* Ca2Pt6As3 (space group P-62m), (20-21) surface: r2SCAN surface energy 1.07 J/m²
* LaVN3 (space group C2/m), (100) surface: r2SCAN (remark: may be polar) surface energy 0.55 J/m²
* Mo$_5$SrO$_8$ (space group #14), (012) surface: r2SCAN (remark: may be polar) surface energy 1.31 J/m²
* rhombohedral GaLaO$_3$ (space group #167), (12$\bar{3}$2) surface: r2SCAN surface energy 1.24 J/m²
* Zr$_8$O$_3$N (space group #10), (001) surface: r2SCAN surface energy 1.86 J/m²
* HfMnCuS$_4$ (space group #74), (011) surface: r2SCAN surface energy 0.51 J/m²
* InSn4Te5 (space group R-3m), (10-17) surface: r2SCAN+rVV10 surface energy 0.37 J/m²
* SrGe$_2$O$_5$ (space group #55), (100) surface: r2SCAN surface energy 0.85 J/m²
* Co$_5$Fe$_4$ (space group #139), (211) surface: r2SCAN surface energy 2.81 J/m²
* In$_5$MgS$_8$ (space group #216), (100) surface: r2SCAN surface energy 0.32 J/m²
* GaAuTeS (space group #9), (110) surface: r2SCAN+rVV10 (remark: may be polar) surface energy 0.55 J/m²
* YAG (Al$_5$Y$_3$O$_{12}$), (100) surface: r2SCAN surface energy 1.78 J/m²
* HgGa₂GeAs₄ (space group I4̄2m), (110)-oriented surface: r2SCAN+rVV10 surface energy 0.72 J/m²
* CaMgO2 (space group R-3m), (10-14) surface: r2SCAN surface energy 0.80 J/m²
* Mn3Co4Sn (space group I4/mmm), (110) surface: r2SCAN surface energy 1.86 J/m²
* Zr$_7$O$_{11}$N$_2$ (space group #1), (111) surface: r2SCAN surface energy 1.19 J/m²
* Sn$_2$CuAs$_3$ (space group #9), (001) surface: r2SCAN+rVV10 surface energy 0.79 J/m²
* AlNbPd$_2$ (space group #225), (221) surface: r2SCAN surface energy 1.79 J/m²
* NbI4 (space group Cmc21), (130) surface: r2SCAN+rVV10 surface energy 0.26 J/m²
* Pd$_2$MnAs (space group #225), (110) surface: r2SCAN surface energy 0.90 J/m²
* (0 1 0)-oriented MnC₆H₂O₄N₂·2H₂O surface (space group P1̄, No. 2): r2SCAN surface energy 0.17 J/m²
* TaLaON$_2$ (space group #69), (010) surface: r2SCAN surface energy 1.53 J/m²
* InCd$_3$Au$_2$ (space group #26), (101) surface: r2SCAN surface energy 0.63 J/m²
* AuK$_3$Te (space group #63), (010) surface: r2SCAN surface energy 0.24 J/m²
* Bi2O2(SO3) (space group P1), (10-1) surface: r2SCAN surface energy 0.36 J/m²
* SnSc$_2$O (space group #62), (110) surface: r2SCAN surface energy 0.91 J/m²
* TlTi$_3$C (space group #221), (310) surface: r2SCAN surface energy 2.17 J/m²
* Ga$_3$Nb$_5$ (space group #140), (101) surface: PBEsol surface energy 2.35 J/m²
* GaBiTe (space group #62), (001) surface: r2SCAN+rVV10 surface energy 0.42 J/m²
* AlRh$_4$Mg$_3$ (space group #229), (211) surface: r2SCAN surface energy 2.08 J/m²
* Al$_2$Tm$_5$O$_2$ (space group #74), (011) surface: r2SCAN surface energy 1.02 J/m²
* Ag$_3$Mo$_3$O$_{13}$As (space group #166), (10$\bar{1}$1) surface: r2SCAN surface energy 0.11 J/m²